Calculated properties

Compound	Symmetry	Method	Result	experiment
MnC₆N₂H₄Br₂	#4	r2SCAN+rVV10	bulk modulus 14 GPa	-
monoclinic MnIn$_2$Cr$_2$S$_6$ (manganese indium chromium sulfide)	C2/m	r2SCAN	shear modulus μ 38.5 GPa; E 97.4 GPa; Poisson ratio 0.27; calculated density 4.50 g/cm^3; B 68.9 GPa; A$_U$ 0.44	-
tetragonal intermetallic EuMn$_4$Al$_8$	I4/mmm	r2SCAN	density of states at the Fermi level 0.50 per eV per atom	-
Mg5CuAu6	Immm	r2SCAN	shear modulus μ 30.3 GPa; E 82.6 GPa; Poisson ratio 0.36; calculated density 11.2 g/cm^3; B 98.9 GPa; A$_U$ 4.3	-
L10 CrPt	P4/mmm	r2SCAN	slope of ln(magnetic moment) vs. ln(volume) 0.91; B 195 GPa	-
K3H2I	P-3m1	r2SCAN+rVV10	electron effective mass 0.58 m_e	-
orthorhombic intermetallic TaIrZn	Cmcm	r2SCAN	ε$_2$^inter(0.5 eV) 25; ε$_2$^inter(0.75 eV) 23; ε$_2$^inter(1 eV) 28; ε$_2$^inter(1.25 eV) 22; ε$_2$^inter(1.5 eV) 20; ε$_2$^inter(2 eV) 19	-
orthorhombic Sr$_3$Si$_5$ (strontium silicide)	Fdd2	r2SCAN	E$_f$ -0.4 eV per atom	-
triclinic C$_8$H$_6$N$_2$O$_2$	P$\bar{1}$	r2SCAN+rVV10	VB1–VB2 splitting 0.05 eV	-
NaBrO4·H2O	C2/c	r2SCAN	m*$_{DOS}$ (electrons) 0.85 m_e; effective density of states for electrons at T = 300 K 2e+19 per cm³; energy of the next conduction band above the lowest one 0.46 eV; hole effective mass m$_h$* 10 m_e; DOS effective mass m*$_{DOS}$ (holes) 14 m_e; valence band effective density of states N$_v$ at 300 K 1.3e+21 per cm³	-
Sr2CrAmO6	P21/c	r2SCAN+U shifted to the HSE06 gap	long-wavelength refractive index 2.51; clamped-ion dielectric permittivity ε(∞) 6.31; n(589 nm) 3.42; static electronic birefringence 0.009; double refraction for 589 nm light 0.100; direct absorption onset at α = 1 μm⁻¹ 1.86 eV	-
monoclinic Li$_5$UO$_5$ (lithium uranium oxide)	C2/m	r2SCAN+U	abs(m$_{spin}$) on U (SOC) 0.81 μB	-
orthorhombic CuSO$_4$	Pban	r2SCAN+rVV10	formation energy relative to the convex hull 86 meV/atom; E$_{coh}$ 4.28 eV per atom; calculated density 3.86 g/cm^3	CuSO4 (Pnma): cohesive energy = 2385.2 kJ/mol (298 K); CuSO4 (chalcocyanite, Pnma): density = 3.902 g/cm³ (synthetic, from X-ray cell)
orthorhombic CaPdSi (calcium palladium silicide)	Pnma	r2SCAN	reflectance at a wavelength of 450 nm 39 %; reflectance at a wavelength of 550 nm 38 %; reflectance at a wavelength of 633 nm 59 %; reflectance at a wavelength of 650 nm 60 %	-
monoclinic Sr$_5$MnN$_5$ (strontium manganese nitride)	C2/m	r2SCAN	ratio of bulk to shear moduli (K/G) 1.86; speed of longitudinal sound waves 4.53 km/s; S-wave velocity V$_S$ 2.53 km/s; average sound velocity 2.82 km/s; Debye temperature T$_D$ 304 K; minimum lattice thermal conductivity 0.70 W/(m·K)	-
orthorhombic Ca$_3$IrN$_3$ (calcium iridium nitride)	Cmcm	HSE06	computed E$_g$^dir 0.42 eV; computed band-gap energy (incl. SOC) 0.50 eV; computed minimum direct band gap with spin-orbit coupling 0.57 eV	-